Calculated properties

crystal	symmetry	system	method	remark	result
additional N atom in a-Ta2N	-	mean over cells, no tunneling	PBEsol + harmonic transition-state theory on rescaled r²SCAN geometries and vibrations	not checked against measurements; exchange with the host's own atoms wasn't searched, and may be easier; for H in metallic glasses such barriers are mostly above the measured ones; a learned potential made the glass; may be off by several orders of magnitude	log10 diff. coeff. (m²/s) at 25 °C -42.0; log10 diff. coeff. (m²/s) at 100 °C -34.9; log10 diff. coeff. (m²/s) at 400 °C -22.2
additional Cl atom in a-MoN	-	mean over cells, no tunneling	RPBE + harmonic transition-state theory on rescaled r²SCAN geometries and vibrations	not checked against measurements; a site's energy may be too low, if the glass itself settled; a most stable site has a host atom moved to another place, and a lower one may have been missed; mostly host atoms move at a saddle, so the prefactor is poor; the glass itself settled at a site, which makes this unsure; leaves out a cell with no converged saddle; for H in metallic glasses such barriers are mostly above the measured ones; a learned potential made the glass; may be off by several orders of magnitude	log10 diff. coeff. (m²/s) at 25 °C -77.3; log10 diff. coeff. (m²/s) at 100 °C -63.2; log10 diff. coeff. (m²/s) at 400 °C -38.4
CuAl2	I4/mcm	Br migration by the interstitial mechanism, in the fastest direction, along [001]	r²SCAN+rVV10 + harmonic transition-state theory on rescaled r²SCAN geometries and vibrations	not checked against measurements; the small cell strains the interstitial, raising its energy; the small cell strains the saddle, raising its energy; the whole cell distorts at a saddle, so it may depend much on the cell's size; one saddle of the network is mostly a move of host atoms, with an assumed prefactor; one hop wasn't confirmed by a DFT saddle, so a barrier may be higher; most of the impurity would be trapped at vacancies, so a measured diffusivity would be lower	common logarithm of the diffusion constant in m² s⁻¹ at 100 °C -23.3; common logarithm of the diffusion constant in m² s⁻¹ at 400 °C -15.6; common logarithm of the diffusion constant in m² s⁻¹ at 800 °C -12.0; activation energy for diffusion from the Arrhenius slope at 400 °C 1.29 eV; log₁₀ of the diffusivity prefactor in m²/s at 400 °C -5.9
Ru	P6_3/mmc, hexagonal	migration of the H interstitial, no tunneling, in the fastest direction, along [001]	RPBE + harmonic transition-state theory on rescaled r²SCAN geometries and vibrations	the same calculation in r2SCAN missed its lab check on activation energies	common logarithm of the diffusion constant in m² s⁻¹ at 100 °C -13.7; common logarithm of the diffusion constant in m² s⁻¹ at 400 °C -10.4; common logarithm of the diffusion constant in m² s⁻¹ at 800 °C -8.8; activation energy for diffusion from the Arrhenius slope at 400 °C 0.55 eV; log₁₀ of the diffusivity prefactor in m²/s at 400 °C -6.2
Ti5Si3	P63/mcm	O migration by the interstitial mechanism, in the slowest direction, within the (001) plane	PBEsol + harmonic transition-state theory on rescaled r²SCAN geometries and vibrations	not checked against measurements	common logarithm of the diffusion constant in m² s⁻¹ at 100 °C -68.8; common logarithm of the diffusion constant in m² s⁻¹ at 400 °C -40.6; common logarithm of the diffusion constant in m² s⁻¹ at 800 °C -27.6; activation energy for diffusion from the Arrhenius slope at 400 °C 4.69 eV; log₁₀ of the diffusivity prefactor in m²/s at 400 °C -5.5
TiSi2	Cmcm	O migration by the interstitial mechanism, in the fastest direction, along [001]	RPBE + harmonic transition-state theory on rescaled r²SCAN geometries and vibrations	not checked against measurements; most of the impurity would be trapped at vacancies, so a measured diffusivity would be lower; reaching this path from the most stable site may cost more	common logarithm of the diffusion constant in m² s⁻¹ at 100 °C -14.3; common logarithm of the diffusion constant in m² s⁻¹ at 400 °C -10.7; common logarithm of the diffusion constant in m² s⁻¹ at 800 °C -9.1; activation energy for diffusion from the Arrhenius slope at 400 °C 0.59 eV; log₁₀ of the diffusivity prefactor in m²/s at 400 °C -6.3
N1 Ta1	P-62m, hexagonal	migration of the F interstitial, on the way F takes a site of N and pushes that atom out, in the slowest direction, within the (001) plane	r²SCAN + harmonic transition-state theory	not checked against measurements; a lower path may have been missed	common logarithm of the diffusion constant in m² s⁻¹ at 100 °C -67.4; common logarithm of the diffusion constant in m² s⁻¹ at 400 °C -40.1; common logarithm of the diffusion constant in m² s⁻¹ at 800 °C -27.5; activation energy for diffusion from the Arrhenius slope at 400 °C 4.52 eV; log₁₀ of the diffusivity prefactor in m²/s at 400 °C -6.2
an extra H atom in amorphous Ta2N	-	mean over cells, no tunneling	r²SCAN + harmonic transition-state theory	not checked against measurements; for H in metallic glasses such barriers are mostly above the measured ones; a learned potential made the glass; may be off by several orders of magnitude	log10 diff. coeff. (m²/s) at 25 °C -21.4; log10 diff. coeff. (m²/s) at 100 °C -18.4; log10 diff. coeff. (m²/s) at 400 °C -13.0
Ir1 Si1	Pnma, orthorhombic	migration of the O interstitial, in the slowest direction, along [100]	PBEsol + harmonic transition-state theory on rescaled r²SCAN geometries and vibrations	not checked against measurements; one hop wasn't confirmed by a DFT saddle, so a barrier may be higher; most of the impurity would be trapped at vacancies, so a measured diffusivity would be lower	common logarithm of the diffusion constant in m² s⁻¹ at 100 °C -22.8; common logarithm of the diffusion constant in m² s⁻¹ at 400 °C -15.3; common logarithm of the diffusion constant in m² s⁻¹ at 800 °C -11.9; activation energy for diffusion from the Arrhenius slope at 400 °C 1.24 eV; log₁₀ of the diffusivity prefactor in m²/s at 400 °C -6.0
additional F atom in a-Ta2N	-	mean over cells, no tunneling	PBEsol + harmonic transition-state theory on rescaled r²SCAN geometries and vibrations	not checked against measurements; a cell of the glass isn't fully settled; a most stable site has a host atom moved to another place, and a lower one may have been missed; for H in metallic glasses such barriers are mostly above the measured ones; a learned potential made the glass; may be off by several orders of magnitude	log10 diff. coeff. (m²/s) at 25 °C -55.1; log10 diff. coeff. (m²/s) at 100 °C -45.4; log10 diff. coeff. (m²/s) at 400 °C -28.2
Ta2N	P-31m	H migration by the interstitial mechanism, no tunneling, in the fastest direction, within the (001) plane	RPBE + harmonic transition-state theory on rescaled r²SCAN geometries and vibrations	not checked against measurements; reaching this path from the most stable site may cost more	common logarithm of the diffusion constant in m² s⁻¹ at 100 °C -13.3; common logarithm of the diffusion constant in m² s⁻¹ at 400 °C -10.2; common logarithm of the diffusion constant in m² s⁻¹ at 800 °C -8.9; activation energy for diffusion from the Arrhenius slope at 400 °C 0.49 eV; log₁₀ of the diffusivity prefactor in m²/s at 400 °C -6.6
Ir1 O2	P4_2/mnm, tetragonal	migration of the H interstitial, no tunneling, in the slowest direction, within the (001) plane	RPBE + harmonic transition-state theory on rescaled r²SCAN geometries and vibrations	not checked against measurements	common logarithm of the diffusion constant in m² s⁻¹ at 100 °C -27.8; common logarithm of the diffusion constant in m² s⁻¹ at 400 °C -18.1; common logarithm of the diffusion constant in m² s⁻¹ at 800 °C -13.5; activation energy for diffusion from the Arrhenius slope at 400 °C 1.62 eV; log₁₀ of the diffusivity prefactor in m²/s at 400 °C -6.0